DFT results

Compound  Space group  Functional  Result
Rh<sub>5</sub>TiAs  P4/mmm  DFT-r2SCAN  V<sub>zz</sub> at the Ti nucleus -1.02 ×10²¹ V/m²; η of the EFG at Ti 0.00; Ti NQCC (absolute value) 6.09 MHz; highest Ti NQR frequency 1.30 MHz; V<sub>zz</sub> at the As nucleus 4.62 ×10²¹ V/m²; η of the EFG at As 0.00
GaYLa<sub>2</sub>O  P4/mmm  DFT-r2SCAN  V<sub>zz</sub> at the Ga nucleus -2.79 ×10²¹ V/m²; η of the EFG at Ga 0.00; Ga NQCC (absolute value) 11.6 MHz; highest Ga NQR frequency 5.78 MHz; V<sub>zz</sub> at the O nucleus 0.46 ×10²¹ V/m²; η of the EFG at O 0.00
Na<sub>8</sub>As<sub>2</sub>Po  Immm  r²SCAN+rVV10  V<sub>zz</sub> at the As nucleus -3.85 ×10²¹ V/m²; η of the EFG at As 0.34; As NQCC (absolute value) 29.0 MHz; highest As NQR frequency 14.8 MHz; V<sub>zz</sub> at the Po nucleus 10.9 ×10²¹ V/m²; η of the EFG at Po 0.20
Mg2VBr6  C2/m  r²SCAN+U+rVV10  V<sub>zz</sub> at the Mg nucleus 0.107 ×10²¹ V/m²; η of the EFG at Mg 0.05; Mg NQCC (absolute value) 0.514 MHz; highest Mg NQR frequency 0.154 MHz; V<sub>zz</sub> at the V nucleus -0.185 ×10²¹ V/m²; η of the EFG at V 0.48
Ti2NiGa3  Pmm2  DFT-r2SCAN  V<sub>zz</sub> at the Ni nucleus 2.99 ×10²¹ V/m²; η of the EFG at Ni 0.33; Ni NQCC (absolute value) 11.7 MHz; highest Ni NQR frequency 5.96 MHz
LuAg<sub>2</sub>NaF<sub>8</sub>  I422  DFT-r2SCAN  V<sub>zz</sub> at the Lu nucleus 6.85 ×10²¹ V/m²; η of the EFG at Lu 0.00; Lu NQCC (absolute value) 578 MHz; highest Lu NQR frequency 124 MHz; V<sub>zz</sub> at the F nucleus 8.97 ×10²¹ V/m²; η of the EFG at F 0.29
PtMnLi<sub>4</sub>O<sub>6</sub>  C2  r²SCAN+U  V<sub>zz</sub> at the Mn nucleus -0.56 ×10²¹ V/m²; η of the EFG at Mn 0.96; Mn NQCC (absolute value) 4.43 MHz; highest Mn NQR frequency 1.18 MHz
hexagonal intermetallic Er<sub>5</sub>NiPb<sub>3</sub>  #193  DFT-r2SCAN  V<sub>zz</sub> at the Ni nucleus -2.28 ×10²¹ V/m²; η of the EFG at Ni 0.00; Ni NQCC (absolute value) 8.93 MHz; highest Ni NQR frequency 4.46 MHz; V<sub>zz</sub> at the Pb nucleus 29.3 ×10²¹ V/m²; η of the EFG at Pb 0.30
TaCr<sub>3</sub>Ag<sub>2</sub>S<sub>8</sub>  Pmna  DFT-r2SCAN  V<sub>zz</sub> at the Ag nucleus -3.84 ×10²¹ V/m²; η of the EFG at Ag 0.24; V<sub>zz</sub> at the Ta nucleus -8.58 ×10²¹ V/m²; η of the EFG at Ta 0.32; Ta NQCC (absolute value) 657 MHz; highest Ta NQR frequency 139 MHz
Sn<sub>4</sub>Zn<sub>3</sub>RhBa<sub>2</sub>  P-4m2  DFT-r2SCAN  V<sub>zz</sub> at the Ba nucleus -1.89 ×10²¹ V/m²; η of the EFG at Ba 0.40; Ba NQCC (absolute value) 10.8 MHz; highest Ba NQR frequency 5.53 MHz; V<sub>zz</sub> at the Rh nucleus 1.41 ×10²¹ V/m²; η of the EFG at Rh 0.00
WZrK<sub>2</sub>N<sub>4</sub>  I-4  DFT-r2SCAN  V<sub>zz</sub> at the N nucleus -1.63 ×10²¹ V/m²; η of the EFG at N 0.62; N NQCC (absolute value) 0.807 MHz; highest N NQR frequency 0.731 MHz
Ni<sub>9</sub>Co<sub>2</sub>Cr  P4/mmm  DFT-r2SCAN  V<sub>zz</sub> at the Cr nucleus -0.48 ×10²¹ V/m²; η of the EFG at Cr 0.00; Cr NQCC (absolute value) 1.75 MHz; highest Cr NQR frequency 0.876 MHz; V<sub>zz</sub> at the Co nucleus -5.15 ×10²¹ V/m²; η of the EFG at Co 0.00